compound & space group & system & method & result \\
\hline
KYIn2Cl6 & R3 & - & r2SCAN & heat of formation -1.89 eV/atom \\
Cr$_3$Au & Pm$\bar{3}$n & in the V$_3$Au lattice & r2SCAN & average nearest-neighbor distance ⟨d$_{NN}$⟩ 2.491 Å; average of the 14 shortest interatomic distances from the Cr site 2.812 Å \\
IBrCl2 & P-1 & - & r²SCAN+D3(BJ) & B$_0$ 10 GPa \\
CuHSe & Ama2 & - & PBEsol & min. optical phonon freq. at Γ (imag. as negative) 69.80 cm⁻¹; onset energy of strong light absorption (abs. coeff. 10/μm) 1.666 eV; R(589 nm) 35.32 %; real part of the complex refractive index at 589 nm 3.507; k at 589 nm 1.173; real part of the complex refractive index at 193 nm 2.603 \\
Ti$_2$ZnN MAX phase & - & (0001)-plane biaxial strain: +2% & PBEsol & calculated VBM–CBM gap 0.00 eV \\
Cs$_4$RbKBi$_2$ & P$\bar{6}$ & - & N12 & calculated VBM–CBM gap 0.00 eV \\
TaIrCoZn & F$\bar{4}$3m & - & rMS-RPBEl & mean atomic volume 14.0 A^3/atom \\
Zr$_3$MnAl$_3$Si$_2$ & P$\bar{6}$2m & - & SevenNet-l3i5 (machine-learned potential) & min. optical phonon freq. at Γ (imag. as negative) 111.3 cm⁻¹ \\